Computed values

hexagonal CaMg₁₄Zr (space group P6̄m2) by DFT-r2SCAN → absorption of a small sphere in water (400 to 700 nm) 13 μm²/μm³, absorption of a small sphere in water (700 to 1350 nm) 2.7 μm²/μm³
Y2Pt (space group Cmc21) by DFT-r2SCAN → states at Fermi level with spin-orbit coupling 0.85 per eV per atom, cohesive energy with spin-orbit coupling 5.37 eV/atom
orthorhombic Hf₂FeCo₂ (space group Immm) by DFT-r2SCAN → volume 15 Å³/atom
La2NbO5 (space group Pnma) by DFT-r2SCAN → plasma frequency 0.38 eV, rms Fermi velocity 0.78 ×10⁵ m/s, resistivity times mean free path 291 ×10⁻¹⁶ Ω m², lowest plasma frequency 0.22 eV, highest plasma frequency 0.48 eV, resistivity times mean free path along best axis 225 ×10⁻¹⁶ Ω m²
hexagonal LaAgIn (space group P6̄2m) by DFT-r2SCAN → interband ε2 (0.5 eV) 46, interband ε2 (0.75 eV) 40, interband ε2 (1 eV) 40, interband ε2 (1.25 eV) 37, interband ε2 (1.5 eV) 24, interband ε2 (2 eV) 24
RuRh8 (space group I4/mmm) by DFT-r2SCAN → energy of formation 0.0 eV/atom
tetragonal Li₁₀Zn₄O₉ (space group P4₂/nmc) by DFT-r2SCAN → calculated band gap 3.0 eV
orthorhombic NiCuZn₂ (space group Cmmm) by DFT-r2SCAN → absorption of a small sphere in water (400 to 700 nm) 20 μm²/μm³, absorption of a small sphere in water (700 to 1350 nm) 4.3 μm²/μm³
RbCoAsCl6 (space group C2) by r2SCAN+U+rVV10 → volume 29 Å³/atom
ScMgGa3 (space group Cmcm) by DFT-r2SCAN → plasma frequency 4.23 eV, rms Fermi velocity 7.07 ×10⁵ m/s, resistivity times mean free path 20.9 ×10⁻¹⁶ Ω m², lowest plasma frequency 2.08 eV, highest plasma frequency 6.04 eV, resistivity times mean free path along best axis 10.5 ×10⁻¹⁶ Ω m²
monoclinic HfSbSe₄ (space group C2/m) by r2SCAN+rVV10 → states at the Fermi level per eV per atom of its element (Hf 5d) 0.36, states at the Fermi level per eV per atom of its element (Sb 5s) 0.37, states at the Fermi level per eV per atom of its element (Sb 5p) 0.041, states at the Fermi level per eV per atom of its element (Se 4p) 0.29
monoclinic Ag₃Au₈In (space group P2/m) by DFT-r2SCAN → mean Bader basin volume (Ag) 15.7 Å³, mean Bader basin volume (Au) 18.8 Å³, mean Bader basin volume (In) 15.4 Å³
Ba2CeAg5S6 (space group C2/m) by DFT-r2SCAN → net moment 0.1 μB/atom
monoclinic BaZn₂(AsO₄)₂ (space group P2₁/c) by DFT-r2SCAN → electron mass (along b) 0.44 m_e, electron mass (at 11° from [10−1]) 0.46 m_e, electron mass (at 8° from [101]) 0.47 m_e
monoclinic BaGaAl (space group Cm) by DFT-r2SCAN → colour CIELAB (L*) 74, colour CIELAB (a*) 1, colour CIELAB (b*) -6, colour CIELAB (C*) 6
orthorhombic TiPd₈Zn₂ (space group Immm) by DFT-r2SCAN → electrons per atom (filled shells, Ti 3d) 2.6, band centre from the Fermi level (filled shells, Ti 3d) -2.64 eV, electrons per atom (filled shells, Pd 4d) 9.4, band centre from the Fermi level (filled shells, Pd 4d) -2.73 eV, electrons per atom (filled shells, Zn 3d) 10, band centre from the Fermi level (filled shells, Zn 3d) -6.99 eV
monoclinic Na₃TlIn₂Br₆ (space group C2/m) by r2SCAN+rVV10 → energy of formation -1.3 eV/atom
tetragonal CoNiP (space group P4/nmm) by DFT-r2SCAN → states at the Fermi level 0.14 per eV per atom
tetragonal Ca₂Pd₃Ga₄Al (space group P4̄m2) by DFT-r2SCAN → elastic constant (C11) 107 GPa, elastic constant (C12) 63.4 GPa, elastic constant (C13) 82.1 GPa, elastic constant (C33) 136 GPa, elastic constant (C44) 31.0 GPa, elastic constant (C66) 26.2 GPa
triclinic C₁₇H₁₄ClFN₂O (space group P1̄) by r2SCAN+rVV10 → energy of formation -0.1 eV/atom
monoclinic Na₁₇Al₅O₁₆ (space group Cm) by DFT-r2SCAN → distance to the next valence band 0.00 eV
orthorhombic Pb₂BiIrO₈ (space group Cmmm) by DFT-r2SCAN → nearest neighbours (Ir–O) 1.95 Å, nearest neighbours (Bi–O) 2.18 Å, nearest neighbours (Pb–O) 2.18 Å
Sc2Ru3Ir (space group P63/mmc) by DFT-r2SCAN → calculated band gap with spin-orbit coupling 0.00 eV
hexagonal IrZn₁₅ (space group P6̄m2) by DFT-r2SCAN → nearest neighbours (Zn–Zn) 2.62 Å, nearest neighbours (Ir–Zn) 2.65 Å